According to RPBE on r2SCAN+rVV10 geometries, a short-circuited Pd(001)/KNbO$_{3}$(001)/Pd(001) capacitor with a tetragonal P4mm film (film of 16 cation planes, NbO$_{2}$ (bottom) and KO (top) terminations, fcc Pd electrodes coherently strained to the film, sharp interfaces, monodomain, spontaneously switched from P down to P up) (remark: not checked against measurements; carriers spilled into the film in r2SCAN+rVV10, so barriers and fields reflect a pinned band edge, not the interface) has an out-of-plane internal field E$_{int}$ in the film (positive if parallel to the polarization) of 1.5 MV/cm.

According to hybrid DFT (HSE06), the Ru interstitial in zinc blende CdS (F$\bar{4}$3m) (remark: a lower state may be missing; a further charge may be stable; a charge may not be stable; this method missed its lab check) has a maximum stable charge state of 3 e.

According to ωB97M-V//ωB97X-D3(BJ), the reaction TeO$_{2}$Cl(g) + e⁻ → TeOCl(g) + O⁻(g) (remark: not checked against measurements) has a thermochemical threshold E$_{th}$(0 K) of 0.82 eV.

At the RPBE level, chlorine at the Σ5 [001](210) symmetrical tilt grain boundary in fcc rhodium (segregant areal density 1.24 nm^-2) (remark: the same calculation in r2SCAN missed its lab check) shows a min. E$_{seg}$, E(most stable segregation site) − E(most stable site in bulk Rh) of -1.45 eV.

According to ωB97X-D3(BJ), the gas-phase protolysis MoOF4 + HI → MoOF3I + HF has a Mo–F interatomic distance for the bond that reacts in the first reactant of 1.84 Å, a Mo–F Mayer bond order in the first reactant (reacting bond) of 0.90, a Hirshfeld atomic charge on molybdenum in reactant 1 of 1.13 e, a separation between the H and I atoms of the second reactant's reacting bond of 1.61 Å and a Mayer bond index for the H-I bond that reacts in the second reactant of 0.99.

According to rev-vdW-DF2, an ordered monolayer of the phosphonic acid C12H27O3P (R-PO(OH)2 → RPO3H* + H*, R = dodecyl, H* on a surface anion) on bare monoclinic WO3(001) (1.84 molecules per nm², 1 per cell) (remark: this kind of calculation missed its lab check; protons moved, so the layer isn't quite the equation's product) has a film thickness from the topmost atom of the uncoated substrate to the topmost atom of the monolayer, ignoring hydrogen of 6.4 Å.

According to hybrid DFT (HSE06), an O vacancy near the interface of HfO$_{2}$ on SiO$_{2}$ on Si(110) (interface 1: SiO$_{2}$ on upper Si(110) face, distance into amorphous SiO$_{2}$: 2.5 Å, nearest neighbors of site: 2 Si) (remark: one site in one model; one charge is only metastable; not converged with the cell's size; this method missed its lab check) has a Fermi energy relative to the Si VBM at which charge states +1 and 0 are equally stable of -1.98 eV, a depth of the (+1/0) transition level below the Si conduction band edge of 3.10 eV, a (+1/0) charge transition level above the a-SiO$_{2}$ VBM of 1.64 eV, a thermodynamic transition level (+1/0), energy below the conduction band minimum of amorphous SiO$_{2}$ of 5.83 eV, a (+1/0) charge transition level above the a-HfO$_{2}$ VBM of 0.87 eV and a thermodynamic transition level (+1/0), energy below the conduction band minimum of amorphous HfO$_{2}$ of 4.68 eV.

At the HSE06 (relaxed in HSE06) level, low-density a-InGaZnO$_{4}$ (5.24 g/cm³) with interstitial O (average over sites) (remark: a learned potential made the glass; not checked against measurements, and a related check on crystals missed) shows a (0/−) defect level below the bottom of the conduction band of 0.74 eV, a (0/2−) defect level above the top of the valence band of 1.48 eV, a (0/−) defect level above the top of the valence band of 1.85 eV, a (−/2−) defect level below the bottom of the conduction band of 1.50 eV and a (−/2−) defect level above the top of the valence band of 1.09 eV.

At the PBEsol ΔSCF on r2SCAN+rVV10 geometries level, a Hf atom (in C12H16HfN; bonded to N and 10 C, and to O of the surface) of the adsorbed product of the step O-Hf(MeCp)2(OMe)* + NH3 → O-Hf(MeCp)2(NH2)* + MeOH (earlier: Hf(MeCp)2Me(OMe) binds at O-H and loses Me as CH4) on α-cristobalite SiO2(101) with 4.9 single silanols per nm² (coverage 0.61 per nm²) (remark: its lab check passed, but had no case like this; its calibration, in a metal, may not carry over; the product may have lower forms; less sure for a transition metal in a compound) shows a Hf 4f7/2 core-level binding energy (CLBE, from the surface's pre-adsorption vacuum level, aligned to one measured peak) of 21.33 eV.

According to r2SCAN+rVV10, the reaction Li* + F* + SiH4(g) → LiH* + SiH3F(g) at a top Li atom (originally bonded to 5 F) on LiF (100) surface (1.18 nm² surface cell) (remark: not checked against measurements) has a reaction energy of the ligand uptake step of 1.51 eV.

According to DFT (PBEsol), InP (F-43m) (in compression along [110], other stresses relaxed) has a compressive Cauchy stress at a compressive strain of 0.8% of 0.70 GPa, a compressive Cauchy stress at a compressive strain of 2% of 1.79 GPa, a compressive Cauchy stress at a compressive strain of 4% of 3.75 GPa, a compressive Cauchy stress at a compressive strain of 6% of 5.84 GPa, a compressive Cauchy stress at a compressive strain of 8% of 8.00 GPa and a compressive Cauchy stress at a compressive strain of 10% of 10.4 GPa.

According to HSE06 (relaxed in HSE06), Cl on O's site in amorphous In-Ga-Zn oxide (In:Ga:Zn = 1:4:1) (at an O site originally bonded to Ga at 1.83 Å, Ga at 1.87 Å, In at 2.25 Å) (remark: a learned potential made the glass; not checked against measurements; one site in one model) has a (+/−) defect level below the bottom of the conduction band of -0.49 eV.